Relaxed structures from a DFT study of these cases:
- an N vacancy with added F near the interface of Si3N4 on Si(001)
- an N vacancy near the interface of Si3N4 on Si(001)

They can include metastable forms and reference structures, such as a clean host or a free molecule. Learned potentials proposed many of the starting structures, and made any amorphous part.

A periodic cell (FH18N71Si163, charge +1, net moment 1 μB), relaxed in HSE06:
253
Lattice="11.5491 0 0 0 11.5491 0 0.5542 0.4135 28.1478" pbc="T T T"
N 6.845 3.529 0.02
N 11.388 5.018 0.079
Si 6.572 8.948 0.06
N 6.556 10.636 0.122
H 0.062 5.993 0.232
N 4.033 3.956 0.452
N 4.162 0.235 0.572
Si 9.709 0.461 0.805
Si 9.921 4.542 0.977
Si 9.726 8.471 0.973
Si 2.476 3.485 1.139
Si 5.632 3.804 1.209
Si 2.553 11.535 1.24
Si 2.823 7.732 1.344
Si 5.646 11.416 1.416
Si 5.216 7.83 1.562
Si 9.967 2.364 2.224
Si 2.127 5.669 2.345
Si 9.776 6.38 2.37
Si 5.89 5.801 2.514
Si 9.637 10.206 2.485
Si 5.99 1.921 2.576
Si 2.175 9.649 2.58
Si 2.271 1.821 2.698
Si 5.722 9.679 2.934
Si 8.036 2.156 3.726
Si 0.189 6.047 3.702
Si 0.206 2.143 3.79
Si 7.881 6.042 3.773
Si 0.108 9.88 3.769
Si 3.968 5.765 3.887
Si 7.832 9.843 3.956
Si 4.147 1.926 4.056
Si 3.845 9.732 4.226
Si 0.189 4.101 5.113
Si 7.936 4.07 5.12
Si 0.176 7.918 5.14
Si 0.174 0.217 5.196
Si 7.9 0.264 5.228
Si 7.86 7.878 5.242
Si 4.051 3.92 5.303
Si 3.955 7.692 5.316
Si 4.01 0.118 5.497
Si 9.836 4.043 6.519
Si 9.82 7.843 6.55
Si 9.818 0.167 6.601
Si 2.069 4.018 6.568
Si 6.025 4.016 6.559
Si 2.029 7.834 6.615
Si 5.936 7.825 6.598
Si 2.019 0.191 6.694
Si 6.019 0.174 6.685
Si 9.823 2.134 7.919
Si 9.823 5.932 7.935
Si 9.82 9.75 7.945
Si 2.047 2.14 7.993
Si 5.985 2.132 7.981
Si 2.063 5.918 7.964
Si 5.973 5.914 7.955
Si 5.98 9.741 7.974
Si 2.078 9.753 7.979
Si 4.019 2.134 9.3
Si 7.919 2.126 9.314
Si 4.02 5.936 9.29
Si 7.894 5.919 9.302
Si 11.72 5.913 9.341
Si 7.9 9.711 9.329
Si 4.03 9.758 9.311
Si 11.695 2.131 9.357
Si 11.726 9.726 9.354
Si 4.029 0.167 10.606
Si 7.91 11.7 10.59
Si 11.727 11.702 10.632
Si 4.014 4.047 10.686
Si 7.894 4.041 10.71
Si 11.727 4.041 10.749
Si 4.032 7.826 10.701
Si 7.88 7.786 10.723
Si 11.735 7.797 10.748
Si 5.979 0.183 11.913
Si 2.112 0.181 11.97
Si 5.936 4.05 12.043
Si 9.806 11.643 11.968
Si 2.126 4.049 12.101
Si 9.805 4.042 12.092
Si 9.794 7.744 12.097
Si 2.133 7.806 12.117
Si 5.941 7.8 12.1
Si 9.823 2.031 13.271
Si 5.931 2.079 13.3
Si 9.774 9.716 13.335
Si 2.084 9.822 13.335
Si 5.995 9.84 13.282
Si 2.158 2.078 13.371
Si 2.168 5.905 13.594
Si 5.915 5.881 13.554
Si 9.812 5.885 13.595
Si 7.888 2.016 14.553
Si 11.738 2.002 14.62
Si 4.065 9.971 14.576
Si 7.869 9.743 14.704
Si 11.684 9.71 14.673
Si 4.074 2.11 14.76
Si 7.831 5.833 14.94
Si 11.786 5.894 14.971
Si 4.062 5.887 15.098
Si 4.14 8.172 15.988
Si 11.605 11.643 15.969
Si 7.866 11.732 15.967
Si 7.932 3.735 16.114
Si 11.746 3.792 16.134
Si 4 11.767 16.137
Si 7.774 7.865 16.163
Si 11.832 7.926 16.233
Si 4.094 3.74 16.494
Si 1.967 2.723 17.232
H 9.656 9.786 17.167
Si 9.719 0.677 17.327
Si 9.748 8.288 17.317
Si 1.93 11.594 17.339
Si 9.868 3.186 17.357
Si 2.341 8.58 17.383
Si 6.017 11.716 17.402
Si 5.918 8.548 17.493
Si 6.22 3.231 17.668
N 6.087 10.154 18.203
N 2.071 10.105 18.272
N 1.462 1.411 18.377
N 6.247 1.572 18.488
N 2.824 7.389 18.559
N 5.697 7.455 18.841
N 9.894 4.14 18.904
H 6.428 6.753 18.895
H 6.864 10.119 18.872
N 6.738 4.357 18.965
H 11.626 7.418 18.97
N 4.174 5.13 19.435
Si 4.208 6.844 19.401
Si 1.423 7.128 19.509
N 11.104 9.855 19.521
Si 9.932 11.142 19.454
F 2.888 3.009 19.567
N 1.323 5.385 19.552
Si 9.802 8.682 19.629
Si 8.31 4.089 19.675
Si 1.212 10.026 19.796
Si 11.384 4.494 19.857
Si 0.732 1.366 19.977
Si 2.72 4.497 20.09
N 8.733 10.059 20.139
Si 6.447 1.72 20.223
N 10.656 0.862 20.307
Si 5.529 4.399 20.253
H 10.018 1.636 20.461
N 0.517 3.021 20.515
N 7.91 2.592 20.584
N 1.651 8.56 20.578
H 4.045 10.475 20.736
N 5.269 2.818 20.843
N 1.575 11.485 20.779
H 6.244 8.799 20.861
N 9.287 7.751 21.022
N 8.403 5.035 21.118
N 3.907 7.167 21.125
N 10.957 5.125 21.423
N 5.891 0.522 21.468
Si 3.006 8.506 21.606
Si 8.378 9.208 21.625
N 5.737 5.296 21.701
N 6.631 9.196 21.718
N 3.891 10.207 21.717
N 3.018 4.479 21.789
H 6.469 5.986 21.759
Si 9.571 6.158 21.757
Si 11.268 3.476 22.003
Si 8.352 3.561 21.986
Si 4.918 1.817 22.185
Si 4.169 5.783 22.202
Si 2.576 11.515 22.209
N 3.197 1.585 22.299
Si 5.745 10.543 22.289
N 9.825 2.738 22.366
H 11.56 8.726 22.386
Si 2.517 3.135 22.797
H 11.016 11.611 22.81
N 11.329 7.996 23.045
N 2.471 8.261 23.127
N 0.845 3.003 23.157
N 8.974 9.541 23.247
N 9.278 6.445 23.465
N 8.036 3.796 23.69
N 5.444 2.018 23.834
Si 9.844 8.095 23.848
N 2.128 10.907 23.814
N 10.899 11.536 23.818
N 8.232 0.941 23.856
Si 9.141 2.404 23.899
N 4.181 6.007 23.911
Si 1.172 7.51 23.87
N 1.409 5.859 24.022
N 6.054 10.811 23.983
Si 9.241 11.081 24.192
N 3.096 3.548 24.33
H 0.595 5.363 24.361
H 4.385 7.924 24.353
Si 2.676 9.33 24.43
Si 6.601 0.88 24.455
Si 8.389 5.317 24.493
Si 2.82 5.223 24.742
N 4.314 8.864 24.729
Si 12.016 2.775 24.808
Si 0.799 11.585 24.785
N 7.033 6.285 24.884
Si 5.47 5.667 24.998
N 10.316 2.532 25.054
Si 4.462 2.806 25.068
N 1.415 8.463 25.326
Si 5.597 9.774 25.321
N 1.307 1.522 25.531
N 10.118 8.42 25.559
N 11.973 4.137 25.838
N 5.215 4.165 25.764
N 8.809 10.838 25.858
N 9.114 4.872 26.015
N 11.914 10.737 26.147
N 6.586 1.004 26.186
Si 10.342 3.746 26.234
N 3.93 1.749 26.315
N 6.992 8.84 26.276
Si 11.668 9.062 26.267
Si 6.769 7.07 26.439
Si 8.827 9.228 26.364
N 2.809 5.353 26.474
N 5.182 6.538 26.55
N 4.76 10.604 26.519
Si 2.311 1.737 26.95
Si 5.044 0.654 27.008
H 4.088 10.045 27.024
Si 8.009 11.938 27.044
Si 1.413 4.588 27.141
Si 4.436 5.08 27.062
H 10.344 3.257 27.615
Si 8.577 5.072 27.683
N 7.793 6.579 27.678
Si 12.002 11.096 27.833
N 9.042 1.335 27.896
N 2.056 3.202 27.925
N 11.603 9.271 28.022
N 2.041 11.903 27.996
H 7.745 2.978 28.124
H 8.38 7.308 28.07
H 3.007 8.33 28.059
N 8.848 8.995 28.065

A periodic cell (FH18N71Si163), relaxed in HSE06:
253
Lattice="11.5491 0 0 0 11.5491 0 0.5542 0.4135 28.1478" pbc="T T T"
N 6.849 3.512 0.016
Si 6.571 8.928 0.048
N 11.386 5.007 0.069
N 6.568 10.615 0.133
H 0.054 5.985 0.212
N 4.032 3.962 0.434
N 4.166 0.224 0.572
Si 9.716 0.451 0.805
Si 9.915 4.535 0.961
Si 9.726 8.458 0.966
Si 2.479 3.483 1.123
Si 5.628 3.797 1.194
Si 2.557 11.53 1.237
Si 2.824 7.728 1.346
Si 5.65 11.402 1.414
Si 5.216 7.821 1.561
Si 9.967 2.36 2.219
Si 2.127 5.664 2.343
Si 9.777 6.369 2.364
Si 5.889 5.791 2.509
Si 9.638 10.194 2.482
Si 5.988 1.915 2.568
Si 2.177 9.646 2.583
Si 2.275 1.822 2.69
Si 5.721 9.669 2.936
Si 8.034 2.155 3.722
Si 0.188 6.043 3.701
Si 0.208 2.144 3.785
Si 7.881 6.038 3.77
Si 0.108 9.876 3.769
Si 3.969 5.761 3.887
Si 7.833 9.84 3.955
Si 4.147 1.925 4.054
Si 3.847 9.729 4.23
Si 0.19 4.099 5.115
Si 7.936 4.068 5.12
Si 0.176 7.915 5.141
Si 0.174 0.218 5.194
Si 7.899 0.263 5.226
Si 7.86 7.874 5.241
Si 4.051 3.918 5.306
Si 3.956 7.689 5.32
Si 4.01 0.119 5.498
Si 9.835 4.045 6.521
Si 9.817 0.17 6.601
Si 2.069 4.02 6.573
Si 6.026 4.019 6.563
Si 2.029 7.833 6.619
Si 5.938 7.826 6.603
Si 9.819 7.844 6.552
Si 2.018 0.192 6.696
Si 6.02 0.176 6.688
Si 9.821 2.137 7.923
Si 9.822 5.935 7.94
Si 9.819 9.753 7.948
Si 2.045 2.141 7.998
Si 5.985 2.135 7.986
Si 2.062 5.92 7.972
Si 5.975 5.917 7.963
Si 5.983 9.745 7.98
Si 2.077 9.755 7.983
Si 4.018 2.139 9.306
Si 7.919 2.132 9.322
Si 4.02 5.942 9.298
Si 7.895 5.927 9.313
Si 11.717 5.918 9.349
Si 7.903 9.719 9.34
Si 4.031 9.761 9.315
Si 11.692 2.136 9.362
Si 11.723 9.73 9.358
Si 4.032 0.171 10.611
Si 7.916 0.161 10.604
Si 11.723 0.157 10.639
Si 7.894 4.047 10.721
Si 4.013 4.053 10.694
Si 4.03 7.833 10.711
Si 7.88 7.795 10.738
Si 11.723 4.046 10.757
Si 11.731 7.804 10.758
Si 5.981 0.189 11.922
Si 2.111 0.184 11.969
Si 9.81 11.663 11.99
Si 2.123 4.058 12.107
Si 5.935 4.059 12.055
Si 9.803 4.054 12.108
Si 2.128 7.813 12.127
Si 5.938 7.808 12.114
Si 9.794 7.757 12.116
Si 5.941 2.085 13.308
Si 9.84 2.052 13.303
Si 2.075 9.833 13.342
Si 5.99 9.849 13.298
Si 2.161 2.08 13.366
Si 9.771 9.733 13.355
Si 2.157 5.913 13.605
Si 5.908 5.889 13.571
Si 9.812 5.897 13.615
Si 7.892 2.024 14.573
Si 11.761 2.037 14.646
Si 4.053 9.975 14.586
Si 4.08 2.117 14.749
Si 11.681 9.742 14.693
Si 7.862 9.751 14.726
Si 7.826 5.838 14.956
Si 11.783 5.891 14.996
Si 4.049 5.874 15.11
Si 4.112 8.171 15.991
Si 7.863 11.739 15.991
Si 11.606 11.681 15.991
Si 7.934 3.742 16.135
Si 4.004 11.78 16.134
Si 11.841 3.798 16.183
Si 7.757 7.87 16.186
Si 11.819 7.947 16.235
Si 4.059 3.713 16.49
H 9.642 9.813 17.146
Si 9.715 0.72 17.34
Si 9.739 8.318 17.324
Si 1.941 11.677 17.35
Si 9.897 3.238 17.352
Si 2.318 8.607 17.391
Si 6.006 11.709 17.423
Si 5.877 8.522 17.508
Si 6.197 3.23 17.67
Si 1.984 3.187 17.763
N 6.065 10.134 18.214
N 2.073 10.161 18.256
N 1.519 1.5 18.361
N 6.228 1.566 18.504
N 2.768 7.405 18.554
N 5.625 7.389 18.814
N 9.886 4.184 18.902
H 6.358 6.687 18.857
H 6.848 10.099 18.876
N 6.714 4.35 18.966
H 11.611 7.531 18.995
N 4.109 5.032 19.39
Si 4.125 6.753 19.367
N 11.118 9.896 19.518
Si 9.951 11.179 19.462
Si 1.391 7.183 19.561
Si 9.831 8.709 19.634
Si 8.296 4.097 19.656
N 1.253 5.502 19.664
Si 1.229 10.082 19.79
Si 2.584 4.247 19.873
Si 11.369 4.567 19.87
Si 0.793 1.416 19.956
F 3.121 2.665 19.974
Si 6.486 1.716 20.237
Si 5.481 4.39 20.247
N 8.759 10.086 20.161
N 10.707 0.915 20.266
H 10.065 1.693 20.375
N 7.97 2.571 20.54
N 0.557 3.079 20.494
N 1.655 8.636 20.588
H 4.064 10.466 20.741
N 1.605 11.528 20.776
N 5.384 2.83 20.929
H 6.243 8.772 20.875
N 9.294 7.759 21.018
N 8.372 5.033 21.11
N 3.833 7.129 21.081
N 5.926 0.509 21.482
N 10.91 5.11 21.464
Si 3.01 8.5 21.593
Si 8.386 9.212 21.623
N 2.958 4.436 21.712
N 5.682 5.329 21.667
H 6.338 6.094 21.68
N 6.64 9.181 21.722
N 3.911 10.197 21.723
Si 9.54 6.153 21.755
Si 8.37 3.546 21.957
Si 11.279 3.474 21.997
Si 4.072 5.727 22.136
Si 4.955 1.806 22.209
Si 2.601 11.517 22.211
Si 5.756 10.533 22.289
N 3.245 1.554 22.367
N 9.839 2.716 22.352
H 11.562 8.711 22.364
Si 2.533 3.129 22.758
H 11.021 11.61 22.813
N 11.331 8.003 23.045
N 0.855 2.964 23.141
N 2.479 8.246 23.12
N 8.973 9.538 23.253
N 9.259 6.453 23.462
N 8.049 3.785 23.666
Si 9.844 8.091 23.841
N 2.129 10.89 23.812
N 10.904 11.524 23.821
N 8.241 0.93 23.865
N 5.47 2.013 23.86
Si 9.15 2.394 23.879
N 4.148 5.983 23.869
Si 1.174 7.5 23.857
N 1.389 5.849 24.014
N 6.064 10.801 23.988
Si 9.248 11.072 24.195
N 3.086 3.532 24.317
H 0.565 5.355 24.323
H 4.386 7.919 24.337
Si 2.676 9.316 24.418
Si 6.613 0.869 24.466
Si 8.376 5.307 24.47
Si 2.804 5.205 24.718
N 4.315 8.855 24.726
Si 12.026 2.76 24.791
Si 0.808 11.571 24.78
N 7.013 6.266 24.864
N 10.322 2.519 25.041
Si 5.44 5.662 24.953
Si 4.456 2.8 25.058
N 1.42 8.447 25.321
Si 5.596 9.766 25.316
N 1.305 1.507 25.535
N 10.122 8.406 25.557
N 5.206 4.166 25.748
N 11.972 4.121 25.827
N 8.818 10.824 25.866
N 9.107 4.862 25.996
N 11.921 10.722 26.145
N 6.594 0.985 26.2
Si 10.34 3.736 26.211
N 3.932 1.745 26.318
N 6.992 8.825 26.274
Si 11.673 9.047 26.257
Si 6.753 7.052 26.413
Si 8.83 9.211 26.358
N 2.799 5.342 26.457
N 5.16 6.543 26.517
N 4.766 10.592 26.523
Si 2.312 1.729 26.945
Si 5.045 0.645 27.004
Si 4.428 5.082 27.036
H 4.077 10.039 27.013
Si 8.015 11.92 27.05
Si 1.409 4.578 27.126
H 10.33 3.257 27.597
Si 8.57 5.059 27.661
N 7.769 6.558 27.66
Si 12.006 11.082 27.827
N 9.043 1.321 27.905
N 2.053 3.196 27.921
H 8.357 7.288 28.05
N 11.604 9.259 28.018
N 2.043 11.895 27.997
H 7.752 2.962 28.129
H 3.004 8.327 28.062
N 8.847 8.967 28.061

A periodic cell (H18N72Si163), relaxed in r2SCAN:
253
Lattice="11.5491 0 0 0 11.5491 0 0.5542 0.4135 28.1478" pbc="T T T"
N 6.832 3.538 0.013
N 11.368 5.046 0.072
Si 6.57 8.963 0.069
N 6.561 10.651 0.133
H 0.063 6.015 0.243
N 4.016 3.955 0.45
N 4.155 0.246 0.577
Si 9.71 0.479 0.798
Si 9.904 4.566 0.977
Si 9.727 8.48 0.977
Si 2.457 3.486 1.139
Si 5.618 3.807 1.205
Si 2.544 11.539 1.239
Si 2.814 7.734 1.326
Si 5.642 11.427 1.42
Si 5.21 7.837 1.553
Si 9.965 2.377 2.223
Si 2.119 5.674 2.345
Si 9.771 6.393 2.38
Si 5.88 5.806 2.511
Si 9.637 10.215 2.487
Si 5.987 1.927 2.576
Si 2.166 9.646 2.573
Si 2.263 1.821 2.698
Si 5.717 9.683 2.934
Si 8.034 2.155 3.725
Si 0.185 6.048 3.707
Si 0.202 2.141 3.792
Si 7.873 6.041 3.774
Si 0.105 9.877 3.771
Si 3.964 5.763 3.892
Si 7.83 9.84 3.954
Si 4.142 1.921 4.053
Si 3.84 9.724 4.224
Si 0.192 4.096 5.115
Si 7.936 4.066 5.119
Si 0.178 7.915 5.147
Si 0.176 0.212 5.199
Si 7.9 0.258 5.229
Si 7.859 7.875 5.244
Si 4.049 3.912 5.301
Si 3.956 7.689 5.325
Si 4.011 0.11 5.496
Si 9.838 4.032 6.517
Si 9.82 0.156 6.602
Si 2.072 4.007 6.572
Si 6.025 4.002 6.557
Si 2.031 7.824 6.625
Si 5.941 7.818 6.608
Si 9.821 7.834 6.552
Si 2.023 0.18 6.698
Si 6.02 0.161 6.688
Si 9.83 2.122 7.92
Si 9.83 5.918 7.933
Si 9.826 9.738 7.95
Si 2.054 2.127 7.999
Si 5.991 2.118 7.984
Si 2.07 5.904 7.969
Si 5.977 5.896 7.953
Si 2.084 9.743 7.988
Si 5.992 9.733 7.988
Si 4.027 2.118 9.306
Si 7.929 2.107 9.316
Si 4.03 5.916 9.293
Si 7.9 5.891 9.295
Si 11.725 5.891 9.343
Si 4.039 9.742 9.321
Si 7.917 9.697 9.346
Si 11.701 2.114 9.362
Si 11.73 9.709 9.361
Si 4.044 11.7 10.616
Si 7.94 11.691 10.609
Si 11.736 11.683 10.64
Si 4.029 4.029 10.694
Si 7.913 4.017 10.714
Si 7.888 7.75 10.717
Si 4.042 7.803 10.706
Si 11.737 4.021 10.756
Si 11.74 7.773 10.75
Si 6.001 11.707 11.918
Si 5.958 4.025 12.046
Si 9.834 11.642 12.004
Si 2.122 11.705 11.974
Si 2.14 4.028 12.106
Si 9.82 4.016 12.109
Si 9.796 7.694 12.092
Si 2.139 7.77 12.117
Si 5.957 7.769 12.098
Si 9.883 2.032 13.334
Si 5.977 2.053 13.3
Si 9.755 9.669 13.309
Si 2.084 9.787 13.325
Si 6.013 9.807 13.28
Si 2.176 2.053 13.371
Si 9.843 5.848 13.62
Si 2.173 5.875 13.609
Si 5.94 5.853 13.559
Si 7.921 1.993 14.579
Si 11.659 9.643 14.623
Si 4.075 9.91 14.556
Si 11.806 2.016 14.698
Si 4.113 2.055 14.73
Si 7.878 9.722 14.718
Si 7.854 5.814 14.951
Si 11.814 5.81 15.023
Si 4.083 5.83 15.091
Si 11.558 11.572 15.893
Si 4.156 8.114 15.974
Si 7.901 11.708 15.998
Si 7.99 3.725 16.125
Si 4.024 11.706 16.098
Si 7.788 7.843 16.184
Si 11.825 7.881 16.213
Si 0.384 3.754 16.313
Si 4.142 3.656 16.468
H 9.679 9.777 17.124
Si 1.899 11.471 17.194
Si 9.761 8.29 17.337
Si 2.342 8.51 17.347
Si 9.76 0.697 17.354
Si 9.925 3.233 17.386
Si 6.029 11.68 17.405
Si 5.914 8.499 17.503
Si 6.254 3.208 17.647
Si 2.184 2.797 17.752
N 1.36 1.258 18.122
N 2.093 10.048 18.191
N 6.084 10.113 18.213
N 6.269 1.542 18.481
N 2.805 7.368 18.556
N 5.673 7.389 18.833
N 9.836 4.237 18.907
H 6.401 6.679 18.881
H 6.869 10.087 18.878
N 6.691 4.355 18.951
H 11.623 7.507 18.998
N 2.489 2.858 19.432
N 4.094 5.07 19.414
Si 4.17 6.784 19.39
Si 1.408 7.174 19.538
N 11.168 9.892 19.516
Si 10.059 11.23 19.503
N 1.265 5.465 19.615
Si 9.847 8.754 19.641
Si 8.264 4.133 19.68
Si 1.287 10.082 19.754
Si 1.03 1.583 19.861
Si 11.32 4.599 19.909
Si 2.616 4.407 20.069
Si 6.437 1.706 20.223
Si 5.45 4.355 20.217
N 8.814 10.159 20.185
N 10.89 0.923 20.273
H 10.26 1.7 20.429
N 11.904 3.119 20.532
N 7.865 2.631 20.596
N 1.696 8.62 20.572
N 1.748 11.535 20.682
N 5.209 2.774 20.8
H 4.075 10.458 20.756
H 6.262 8.788 20.874
N 9.286 7.806 21.021
N 8.345 5.081 21.131
N 3.895 7.138 21.119
N 5.895 0.522 21.487
N 10.898 5.206 21.49
Si 3.031 8.502 21.607
Si 8.402 9.267 21.624
N 5.687 5.234 21.683
H 6.413 5.936 21.71
N 6.657 9.21 21.717
N 3.933 10.187 21.741
N 2.972 4.457 21.786
Si 9.516 6.21 21.764
Si 11.2 3.517 22.02
Si 8.298 3.598 21.997
Si 4.896 1.82 22.178
Si 4.127 5.746 22.188
Si 2.595 11.519 22.187
N 3.183 1.59 22.348
Si 5.751 10.541 22.295
N 9.764 2.77 22.395
H 11.55 8.767 22.38
Si 2.478 3.136 22.807
H 10.999 11.693 22.803
N 11.322 8.053 23.06
N 2.477 8.256 23.127
N 0.797 3.016 23.164
N 8.964 9.581 23.267
N 9.239 6.5 23.477
N 7.982 3.84 23.714
N 5.431 2.039 23.833
N 2.125 10.904 23.806
N 10.894 11.57 23.813
N 8.21 0.965 23.87
Si 9.089 2.445 23.918
N 4.157 6.004 23.904
Si 1.163 7.526 23.858
Si 9.833 8.132 23.856
N 1.382 5.874 24.009
N 6.045 10.822 23.995
Si 9.237 11.116 24.196
N 3.063 3.559 24.342
H 0.55 5.365 24.27
H 4.393 7.926 24.345
Si 2.677 9.329 24.426
Si 6.582 0.897 24.457
Si 8.36 5.362 24.497
Si 2.787 5.234 24.737
N 4.316 8.86 24.738
Si 11.972 2.776 24.81
Si 0.799 11.59 24.771
N 7 6.321 24.89
Si 5.445 5.682 24.995
N 10.269 2.543 25.077
Si 4.441 2.825 25.062
N 1.421 8.458 25.333
Si 5.586 9.787 25.325
N 1.282 1.531 25.533
N 10.115 8.428 25.574
N 11.949 4.143 25.842
N 5.203 4.178 25.769
N 8.815 10.86 25.872
N 9.098 4.914 26.019
N 11.912 10.738 26.138
N 6.572 1.02 26.195
Si 10.316 3.775 26.234
N 3.912 1.768 26.317
N 6.985 8.86 26.289
Si 11.673 9.06 26.267
Si 6.74 7.092 26.447
Si 8.827 9.246 26.37
N 2.786 5.367 26.474
N 4.744 10.62 26.522
N 5.154 6.557 26.562
Si 2.29 1.751 26.943
Si 8.002 0.409 27.045
Si 5.026 0.673 27.008
H 4.066 10.062 27.025
Si 1.39 4.604 27.136
Si 4.415 5.094 27.061
H 10.312 3.302 27.619
Si 8.558 5.095 27.686
N 7.761 6.595 27.69
Si 11.997 11.103 27.822
N 9.029 1.361 27.906
N 2.028 3.214 27.928
H 2.993 8.329 28.041
N 11.607 9.276 28.027
N 2.035 11.911 27.993
H 7.74 2.988 28.118
H 8.359 7.321 28.076
N 8.847 9.007 28.075
